First-principles data

r2SCAN, for the best-conducting or the mean polarisation predicts that tetragonal Ga4Na (#139) (remark: above a zero of ε1 at 1.38 eV that is too damped to count) has an energy of the first plasmon for the polarisation of highest conductivity or averaged over polarisations of 13.31 eV.
r2SCAN, for the best-conducting or the mean polarisation gives HfRhGa (P-62m) (remark: above a zero of ε1 at 1.49 eV that is too damped to count) an energy of the first plasmon for the polarisation of highest conductivity or averaged over polarisations of 17.65 eV.
r2SCAN, for the best-conducting or the mean polarisation predicts that hexagonal Ni2SrGe (#194) (remark: above a zero of ε1 at 3.79 eV that is too damped to count) has an energy of the first plasmon for the polarisation of highest conductivity or averaged over polarisations of 12.37 eV.
r2SCAN, for the best-conducting or the mean polarisation gives hexagonal AlNiZr (#189) an energy of the first plasmon for the polarisation of highest conductivity or averaged over polarisations of 16.43 eV.
r2SCAN+rVV10, for the best-conducting or the mean polarisation predicts that tetragonal GaSb (#119) (remark: above a zero of ε1 at 1.27 eV that is too damped to count) has an energy of the first plasmon for the polarisation of highest conductivity or averaged over polarisations of 14.92 eV.
r2SCAN, for the best-conducting or the mean polarisation predicts that LiIn3 (I4/mmm) has an energy of the first plasmon for the polarisation of highest conductivity or averaged over polarisations of 11.38 eV.
r2SCAN, for the best-conducting or the mean polarisation predicts that half-Heusler CoNbSb (remark: above a zero of ε1 at 0.75 eV that is too damped to count) has an energy of the first plasmon for the polarisation of highest conductivity or averaged over polarisations of 18.81 eV.
r2SCAN, for the best-conducting or the mean polarisation gives Li2BaPt (Pmmn) (remark: above a zero of ε1 at 0.39 eV that is too damped to count) an energy of the first plasmon for the polarisation of highest conductivity or averaged over polarisations of 7.02 eV.
r2SCAN, for the best-conducting or the mean polarisation gives hexagonal SnPtMg (#186) an energy of the first plasmon for the polarisation of highest conductivity or averaged over polarisations of 14.54 eV.
r2SCAN, for the best-conducting or the mean polarisation gives MgGeAs (Cmcm) an energy of the first plasmon for the polarisation of highest conductivity or averaged over polarisations of 1.97 eV.
r2SCAN+rVV10, for the best-conducting or the mean polarisation predicts that tetragonal ReAlO2F4 (#123) has an energy of the first plasmon for the polarisation of highest conductivity or averaged over polarisations of 3.20 eV.
r2SCAN, for the best-conducting or the mean polarisation gives hexagonal SnAuLi (#194) an energy of the first plasmon for the polarisation of highest conductivity or averaged over polarisations of 10.29 eV.
r2SCAN, for the best-conducting or the mean polarisation gives hexagonal Hg3Li (#194) an energy of the first plasmon for the polarisation of highest conductivity or averaged over polarisations of 8.13 eV.
r2SCAN, for the best-conducting or the mean polarisation gives cubic ReHf (#221) an energy of the first plasmon for the polarisation of highest conductivity or averaged over polarisations of 15.65 eV.
r2SCAN, for the best-conducting or the mean polarisation gives InSn4 (Cmmm) an energy of the first plasmon for the polarisation of highest conductivity or averaged over polarisations of 13.27 eV.
r2SCAN, for the best-conducting or the mean polarisation predicts that rhombohedral Rh3Se8 (#148) has an energy of the first plasmon for the polarisation of highest conductivity or averaged over polarisations of 21.64 eV.